DFT results

When Gd$_{10}$Si$_8$O$_3$ (P6/mmm) is calculated with r2SCAN meta-GGA, the unscreened plasma frequency is 2.13 eV, the v$_F$,rms is 3.64 ×10⁵ m/s, the electrical resistivity times electron MFP is 42.5 ×10⁻¹⁶ Ω m², the smallest principal plasma frequency is 1.70 eV, the largest principal plasma frequency is 2.80 eV and the ρ$_{0λ}$ along the best axis is 26.7 ×10⁻¹⁶ Ω m². We ran r2SCAN meta-GGA on MgVRh (I4/mmm) and found that its unscreened plasma frequency is 2.89 eV, its v$_F$,rms is 3.50 ×10⁵ m/s, its electrical resistivity times electron MFP is 25.4 ×10⁻¹⁶ Ω m², its smallest principal plasma frequency is 1.55 eV, its largest principal plasma frequency is 3.37 eV and its ρ$_{0λ}$ along the best axis is 19.7 ×10⁻¹⁶ Ω m².